First-principles data

Crystal, System, Functional, Remark, Result
cluster of 2 Mg atoms on a MoSe2 monolayer, "best structure from the search, no reaction with the substrate", GGA-PBEsol, the same calculation in r2SCAN+rVV10 missed its lab check; a cluster changed between flat and heaped in this method, binding energy per atom relative to isolated adatoms (positive = bound) 0.19 eV; energy to remove one atom from the cluster as an isolated adatom 0.37 eV; per-atom energy with the bulk metal as zero 1.10 eV; cluster binding energy per atom with respect to atoms in vacuum (> 0 if bound) 0.62 eV
"cluster of 6 Nb atoms on pristine, unpassivated wurtzite ZnO(10-10)", "best structure from the search, no reaction with the substrate", rev-vdW-DF2, "the same calculation in r2SCAN+rVV10 missed its lab check; a larger cell may hold a lower, longer shape; rests on an intact structure that is metastable against reacting with the surface", binding energy per atom relative to isolated adatoms (positive = bound) 1.71 eV; energy to remove one atom from the cluster as an isolated adatom 2.49 eV; per-atom energy with the bulk metal as zero 1.62 eV; ΔE of fission into supported clusters of size 3 and 3 1.78 eV
Nb_6 on clean β-Mo2N(001), "best structure from the search, no reaction with the substrate", RPBE, the same calculation in r2SCAN+rVV10 missed its lab check; rests on an intact structure that is metastable against reacting with the surface, binding energy per atom relative to isolated adatoms (positive = bound) 0.89 eV; energy to remove one atom from the cluster as an isolated adatom 1.13 eV; per-atom energy with the bulk metal as zero 0.89 eV; cluster binding energy per atom with respect to atoms in vacuum (> 0 if bound) 5.50 eV; ΔE of fission into supported clusters of size 4 and 2 1.31 eV; ΔE of fission into supported clusters of size 3 and 3 2.05 eV
"Zn_6 on Mo(110)-(2×1)-O (0.5 ML, threefold hollow sites)", "best structure from the search, no reaction with the substrate", GGA-PBEsol, "the same calculation in r2SCAN+rVV10 missed its lab check; a larger cell may hold a lower, longer shape; the flat form isn't level", binding energy per atom relative to isolated adatoms (positive = bound) 0.22 eV; energy to remove one atom from the cluster as an isolated adatom 0.31 eV; per-atom energy with the bulk metal as zero 0.32 eV; cluster binding energy per atom with respect to atoms in vacuum (> 0 if bound) 1.26 eV; ΔE of fission into supported clusters of size 3 and 3 -0.11 eV
"Re_5 supported on CH3-passivated Si(111), every top-layer Si atom capped by a single CH3", "best structure from the search, no reaction with the substrate", rev-vdW-DF2, the same calculation in r2SCAN+rVV10 missed its lab check; rests on an intact structure that is metastable against reacting with the surface, binding energy per atom relative to isolated adatoms (positive = bound) 3.79 eV; ΔE of fission into supported clusters of size 3 and 2 6.41 eV
5-atom Ni cluster on β-Si3N4(10-10) with 4.5 NH2 and 4.5 NH per nm², "best structure from the search, no reaction with the substrate", GGA-PBEsol, the same calculation in r2SCAN+rVV10 missed its lab check; may include a change of the surface itself; an atom lies within the surface; rests on an intact structure that is metastable against reacting with the surface; the program warned about an electronic state, binding energy per atom relative to isolated adatoms (positive = bound) 1.00 eV; energy to remove one atom from the cluster as an isolated adatom 1.86 eV
cluster of 4 Zn atoms on the bare ZrN(100) surface, "best structure from the search, no reaction with the substrate", GGA-PBEsol, the same calculation in r2SCAN+rVV10 missed its lab check, binding energy per atom relative to isolated adatoms (positive = bound) 0.33 eV; energy to remove one atom from the cluster as an isolated adatom 0.62 eV; per-atom energy with the bulk metal as zero 0.55 eV; cluster binding energy per atom with respect to atoms in vacuum (> 0 if bound) 1.03 eV; ΔE of fission into supported clusters of size 2 and 2 0.80 eV
Ru_6/θ-TaN(0001) with 1 ML NH occupying the next N sites, "best structure from the search, no reaction with the substrate", r2SCAN+rVV10, this method missed its lab check; the intact adatom is only metastable; rests on an intact structure that is metastable against reacting with the surface; the program warned about an electronic state; the slab's magnetism may be an artefact; an idealized termination, binding energy per atom relative to isolated adatoms (positive = bound) 1.32 eV
a 6-atom Re cluster on Cu(111), "lowest form found, unreacted with the surface", GGA-PBEsol, "the same calculation in r2SCAN+rVV10 missed its lab check; a larger cell may hold a lower, longer shape", binding energy per atom relative to isolated adatoms (positive = bound) 3.05 eV; energy to remove one atom from the cluster as an isolated adatom 3.63 eV; per-atom energy with the bulk metal as zero 2.41 eV; cluster binding energy per atom with respect to atoms in vacuum (> 0 if bound) 6.38 eV; ΔE of fission into supported clusters of size 4 and 2 3.38 eV; ΔE of fission into supported clusters of size 3 and 3 4.19 eV
In_2 on bare Ge(100)-p(2×2) with tilted (buckled) dimers, "best structure from the search, no reaction with the substrate", r2SCAN+rVV10, this method missed its lab check; may include a change of the surface itself, binding energy per atom relative to isolated adatoms (positive = bound) 0.33 eV; energy to remove one atom from the cluster as an isolated adatom 0.67 eV; cluster binding energy per atom with respect to atoms in vacuum (> 0 if bound) 2.86 eV
4-atom Bi nucleus on a Rh(111) substrate, "best structure from the search, no reaction with the substrate", RPBE, "the same calculation in r2SCAN+rVV10 missed its lab check; a larger cell may hold a lower, longer shape", binding energy per atom relative to isolated adatoms (positive = bound) -0.04 eV; cluster binding energy per atom with respect to atoms in vacuum (> 0 if bound) 3.59 eV; ΔE of fission into supported clusters of size 2 and 2 -0.17 eV